First-principles data

the reaction iPr-dad* → CH3CH(CH3)NCHCH* + CH3CH(CH3)N* on Al-terminated NiAl(100) (iPr-dad: 1,4-diisopropyl-1,4-diazabutadiene) was studied in optB88-vdW//rev-vdW-DF2 (remark: the same calculation in rev-vdW-DF2 missed its lab check), where its activation barrier relative to the adsorbed reactant equals 0.59 eV and its saddle-point energy with respect to the gaseous reactant equals -3.75 eV. SiH2I2* scission to SiHI2* + H* on Si-terminated IrSi (011) (axis convention b < a < c) precovered by 8.9 Cl nm⁻² (1.57 nm² of surface per periodic cell) was studied in optB88-vdW//rev-vdW-DF2 (remark: the same calculation in rev-vdW-DF2 missed its lab check on clean surfaces' barriers; it may split as it lands; only an estimate, as no saddle converged), where its activation barrier relative to the adsorbed reactant equals 1.09 eV. Within r²SCAN+rVV10//rev-vdW-DF2, the dissociation of Ni(CH3C(O)CHC(CH2)O)* into Ni* and CH3C(O)CHC(CH2)O* on Al-terminated Ni2Al3(10-11) (remark: the same calculation in rev-vdW-DF2 missed its lab check; the saddle is mainly another motion than the bond's breaking) is found to have an activation barrier relative to the adsorbed reactant of 1.02 eV. the reaction Cu(P(CH3)3)(acac)* → Cu(acac)* + P(CH3)3* on Al/Cu-terminated η2-CuAl(001) (axes b < c < a) (acac: acetylacetonate) was studied in optB88-vdW//rev-vdW-DF2 (remark: the same calculation in rev-vdW-DF2 missed its lab check), where its activation barrier relative to the adsorbed reactant equals 0.76 eV and its saddle-point energy with respect to the gaseous reactant equals -2.73 eV. the reaction SiH2I2* → SiHI2* + H* on Si-terminated PtSi(011) (axes b < a < c) precovered with 3.8 CH2CHCH2 per nm² (1.58 nm² of surface per periodic cell) was studied in optB88-vdW//rev-vdW-DF2 (remark: the same calculation in rev-vdW-DF2 missed its lab check on clean surfaces' barriers; the barrier may be too high, as the path starts above the reactants' lowest state; the layer rearranges into a higher form than its reference, and a lower one may exist), where its activation barrier relative to the adsorbed reactant equals 0.98 eV, its transition-state energy relative to the separately adsorbed products equals 1.78 eV and its saddle-point energy with respect to the gaseous reactant equals 0.29 eV. Within r²SCAN+rVV10//rev-vdW-DF2, the reaction TiCpCl3* → TiCpCl2* + Cl* on Al-terminated Al3Ti(110) precovered with 17.1 H per nm² (1.4 nm² cell) (remark: the same calculation in rev-vdW-DF2 missed its lab check on clean surfaces' barriers; the layer rearranges into a higher form than its reference, and a lower one may exist; the search may have missed a lower arrangement of the layer) is found to have an activation barrier relative to the adsorbed reactant of 0.24 eV. Within RPBE//rev-vdW-DF2, scission of surface-bound CHCHCH into surface-bound C2H2 and CH on Pt(111) is found to have an activation barrier relative to the adsorbed reactant of 1.13 eV. Within RPBE//rev-vdW-DF2, the reaction ScCp2Cl* → ScCp2* + Cl* on Al/Sc-terminated Al3Sc(111) precovered with 2.5 (Cp) per nm² (2.03 nm² of surface per periodic cell) (remark: an adsorbed state may be short-lived; the surface itself rearranges) is found to have an activation barrier relative to the adsorbed reactant of 1.28 eV. CH3N(C)CH2CNC(ads) → CH3N(C)CHCNC(ads) + H(ads) on the Co(0001) surface was studied in RPBE//rev-vdW-DF2, where its activation barrier relative to the adsorbed reactant equals 1.13 eV. the surface reaction SiH2I2* → SiH2I* + I* on NiSi (111), Ni/Si-terminated, carrying 1.9 EtCp per nm² beforehand (1.54 nm² of surface per periodic cell) was studied in r²SCAN+rVV10//rev-vdW-DF2 (remark: the same calculation in rev-vdW-DF2 missed its lab check on clean surfaces' barriers), where its activation barrier relative to the adsorbed reactant equals 0.06 eV, its transition-state energy relative to the separately adsorbed products equals 1.40 eV and its saddle-point energy with respect to the gaseous reactant equals -1.08 eV. Within RPBE//rev-vdW-DF2, Co(CH3NC(CH3)NCH2)(Me-amd)_ad → Co(Me-amd)_ad + CH3NC(CH3)NCH2_ad on a CoSi2(110) slab with a mixed Co/Si top layer (Me-amd: N,N'-dimethylacetamidinate) is found to have an activation barrier relative to the adsorbed reactant of 0.07 eV. Within r²SCAN+rVV10//rev-vdW-DF2, the reaction RuCl(CO)2* → Ru(CO)2* + Cl* on Al/Ru-terminated RuAl(110) (remark: the same calculation in rev-vdW-DF2 missed its lab check; the slab's lower magnetic state isn't used) is found to have an activation barrier relative to the adsorbed reactant of 0.44 eV. SiH4(ads) → SiH3(ads) + H(ads) on Mo3Si(110) (Si termination, Cl precoverage 8.9 nm⁻²) (1.35 nm² of surface per periodic cell) was studied in optB88-vdW//rev-vdW-DF2 (remark: the same calculation in rev-vdW-DF2 missed its lab check on clean surfaces' barriers; the layer rearranges into a higher form than its reference, and a lower one may exist), where its activation barrier relative to the adsorbed reactant equals 1.36 eV, its transition-state energy relative to the separately adsorbed products equals 0.60 eV and its saddle-point energy with respect to the gaseous reactant equals 1.16 eV. Within optB88-vdW//rev-vdW-DF2, the reaction Al(N(CH3)2)Cl2* → AlCl2* + N(CH3)2* on Al/Cu-terminated θ-CuAl2(101) (remark: the same calculation in rev-vdW-DF2 missed its lab check) is found to have an activation barrier relative to the adsorbed reactant of 0.63 eV and a saddle-point energy with respect to the gaseous reactant of -1.56 eV. Ni(CH2CHCH2)2* → Ni(CH2CHCH2)(CH2CHCH)* + H* on NiSi2(111), Si-terminated, 5.2 CH3 nm⁻² precoverage (1.15 nm² of surface per periodic cell) was studied in optB88-vdW//rev-vdW-DF2 (remark: the same calculation in rev-vdW-DF2 missed its lab check on clean surfaces' barriers), where its activation barrier relative to the adsorbed reactant equals 1.52 eV, its saddle-point energy with respect to the gaseous reactant equals -0.21 eV and its change in transition-state energy from the clean surface, with both energies relative to the gas equals 1.40 eV. Within optB88-vdW//rev-vdW-DF2, the reaction Mo(CH2CHCH2)Cp(CO)2* → Mo(CH2CHCH)Cp(CO)2* + H* on Mo(110) precovered with 4.6 O per nm² (1.75 nm² of surface per periodic cell) (remark: the same calculation in rev-vdW-DF2 missed its lab check on clean surfaces' barriers) is found to have an activation barrier relative to the adsorbed reactant of 0.53 eV and a change in transition-state energy from the clean surface, with both energies relative to the gas of 0.17 eV. Within rev-vdW-DF2, the reaction Zr(CH3O)(MeCp)2* → Zr(CH3O)(MeCp)* + (MeCp)* on Si-terminated ZrSi2(021) (axes c < a < b) (remark: this method missed its lab check; a much lower path may exist) is found to have an activation barrier relative to the adsorbed reactant of 1.13 eV. the reaction Ir(hfac)(CO)2* → Ir(CF3C(O)CC(CF3)O)(CO)2* + H* on Ir(211) precovered with 4.4 Al per nm² (1.82 nm² cell, hfac: hexafluoroacetylacetonate) was studied in RPBE//rev-vdW-DF2 (remark: it may split as it lands; the barrier may be too high, as the path starts above the reactants' lowest state), where its activation barrier relative to the adsorbed reactant equals 2.26 eV. Within RPBE//rev-vdW-DF2, the reaction Co(tmeda)Cl2* → Co(tmeda)Cl* + Cl* on Co/Si-terminated CoSi(100) precovered with 10.2 H per nm² (1.56 nm² cell, tmeda: tetramethylethylenediamine) (remark: the reactant is unbound in this method, so this means little; the top lies below the separated reactants or products) is found to have an activation barrier relative to the adsorbed reactant of -0.67 eV. the surface reaction CH3CH(CH3)OH_ads → CH3CH(CH2)OH_ads + H_ads on Rh(111) with 6.0 × 10¹⁴ cm⁻² of preadsorbed Cl (1.01 nm² of surface per periodic cell) was studied in r²SCAN+rVV10//rev-vdW-DF2 (remark: the same calculation in rev-vdW-DF2 missed its lab check on clean surfaces' barriers; the slab's lower magnetic state isn't used), where its activation barrier relative to the adsorbed reactant equals 0.84 eV and its change in transition-state energy from the clean surface, with both energies relative to the gas equals 0.15 eV. the elementary step CH3F* → CH3* + F* at the Si/Ti-terminated (0001) surface of Ti5Si3 was studied in r²SCAN+rVV10//rev-vdW-DF2 (remark: the same calculation in rev-vdW-DF2 missed its lab check; run without spin, with rev-vdW-DF2's change with spin added; the program warned about an electronic state), where its activation barrier relative to the adsorbed reactant equals 0.54 eV and its saddle-point energy with respect to the gaseous reactant equals -0.15 eV. Within RPBE//rev-vdW-DF2, the reaction Ru(EtCp)(dmpd)* → Ru(cyclo[C(CH2CH3)CCHCHCH])(dmpd)* + H* on Ru(10-15) precovered with 1.2 (EtCp) per nm² (1.69 nm² cell, dmpd: 2,4-dimethylpentadienyl) is found to have an activation barrier relative to the adsorbed reactant of 1.80 eV and a saddle-point energy with respect to the gaseous reactant of 1.10 eV. the reaction CCHCHCHCC* → CHCHCHC* + C2* on Si-terminated TiSi(210) (axes b < c < a) was studied in r²SCAN+rVV10//rev-vdW-DF2 (remark: the same calculation in rev-vdW-DF2 missed its lab check; a much lower path may exist), where its activation barrier relative to the adsorbed reactant equals 1.65 eV. Within r²SCAN+rVV10//rev-vdW-DF2, the CHC* → C2* + H* step on Al-terminated D0₂₃-ZrAl3(110) (remark: the same calculation in rev-vdW-DF2 missed its lab check) is found to have an activation barrier relative to the adsorbed reactant of 0.98 eV.